## Pm-3m NdHg(110) on P42/mnm MgF2(110)
r2SCAN+rVV10 results
remark: this method failed a lab check: work of separation
ideal work of separation (W_sep): 0.82 J/m2

## monoclinic HfO2(10-1) on a rhombohedral RbSmSe2(10-11) substrate
r2SCAN+rVV10 results
ideal work of separation (W_sep): 0.89 J/m2
shortest nearest-neighbour distance across the interface: 2.30 Å
interfacial dipole energy: 1.15 eV

## pseudobrookite-type Ta3N5(011)–Ir(001) interface
r2SCAN+rVV10 results
remark: this method failed its lab check
separation work: 2.37 J/m2
work of adhesion (lesser of the work of separation and twice the metal surface energy): 2.37 J/m2
wetting angle θ: 109 deg

## tetragonal LaOF(100) on an orthorhombic Zn2SnO4(001) [spinel (100)] substrate
r2SCAN+rVV10 results
ideal work of separation (W_sep): 1.78 J/m2
shortest nearest-neighbour distance across the interface: 1.97 Å
interfacial dipole energy: -1.22 eV

## tetragonal AgInTe2(110) on a triclinic Te3SeO8(001) substrate
r2SCAN+rVV10 results
ideal work of separation (W_sep): 0.31 J/m2
shortest nearest-neighbour distance across the interface: 2.25 Å
interfacial dipole energy: 0.91 eV

## monoclinic HfZrO4(10-2) [ferroelectric hafnia (210)] on an orthorhombic ZnGeN2(010) substrate
r2SCAN+rVV10 results
ideal work of separation (W_sep): 1.91 J/m2
shortest nearest-neighbour distance across the interface: 1.81 Å
interfacial dipole energy: -0.63 eV

## Pm-3m NdHg(110) on F-43m AlSb(110)
r2SCAN+rVV10 results
remark: this method failed a lab check: work of separation
ideal work of separation (W_sep): 1.46 J/m2

## orthorhombic NiSi(111) on a rhombohedral Bi2Te2S(0001) substrate
r2SCAN+rVV10 results
remark: this method failed a lab check: work of separation
ideal work of separation (W_sep): 1.00 J/m2